the gas-phase dissociative electron attachment e⁻ + GaMePh → GaMe + Ph⁻
functional: ωB97M-V//ωB97X-D3(BJ)
remark: not checked against measurements
thermochemical onset at 0 K: 0.70 eV